CeTm2O4 in R-3m / r2SCAN+U (remark: 4f moments left out) / total magnetic moment per atom 0.0 Bohr magnetons per atom
Mg2Fe2Se5 in C2/m / DFT (r2SCAN) / mass density 4.82 g/cc / E_compound − E_competing phases 118 meV per atom / energy of cohesion 3.57 eV per atom
Sc2WO5 in P42/m / DFT (r2SCAN) / average volume per atom 12 A^3/atom
KCuNiF6 in P4/nmm / the RPA on the spins' coupling (on r2SCAN+U's orbitals) / RPA energy difference ΔE = E(AFM) − E(FM) -225 meV per magnetic atom
BaFeZnAs2 in P4/nmm, double counting: fixed, kelvin: 600 / PBEsol+DMFT at 600 K with a fixed double counting, paramagnetic / DMFT gap in the paramagnetic phase 0.0 eV / ratio of the DMFT effective mass to the band mass 2.90 / Sommerfeld constant per formula unit calculated within DMFT 15.8 mJ/(mol K²) / largest long-time local moment (z component, paramagnetic DMFT) 1.50 μ_B / largest single-axis instantaneous local moment from dynamical mean-field theory 2.27 μ_B
Sr2LaO3 in Pnma / DFT (r2SCAN) / E_f -2.9 eV per atom
CrP4 in P21/c / r2SCAN+rVV10 / maximum local magnetic moment 2.31 μ_B / magnetic polarization J 0.34 T / absolute DOS spin polarization at EF 24 % / E(lowest non-FM order) − E(FM) 7.8 meV per magnetic atom
Zr2Cr3Si5 in P-4m2 / DFT (r2SCAN) / E_f -0.3 eV per atom
SrCu3SbO5 in C2/c / DFT (r2SCAN) / E_f -1.4 eV per atom
CuZr2N3 in P63/mcm / DFT (r2SCAN) / total magnetic moment per atom 0.0 Bohr magnetons per atom
PmP2O6Br in P21 / r2SCAN+rVV10 / average volume per atom 16 A^3/atom
Re2TcO6 in P-31m / DFT (r2SCAN) / energy lowering from the most stable collinear to a spiral spin structure 0.0 meV per magnetic atom / spin rotation per unit length along the spiral propagation direction 0 ° per nm / canting angle from collinear alignment of the spin spiral's closest spins that rotate relative to each other 0.00 deg / relative reduction in the energy cost of a spin twist due to competing magnetic couplings 100 %
AuGaZrO4 in P1 / DFT (r2SCAN) / calculated lowest direct bandgap 0.51 eV
Ba2Mg3Sn2 in Cmcm / DFT (r2SCAN) / average volume per atom 33 A^3/atom
SnIrS4 in C2/m / r2SCAN+rVV10 / E_f -0.5 eV per atom
YNi2Al2Si in P6/mmm / DFT (r2SCAN) / mass density 5.32 g/cc / E_compound − E_competing phases 63 meV per atom / energy of cohesion 4.90 eV per atom / electronic density of states at the Fermi level N(EF) 0.43 per eV per atom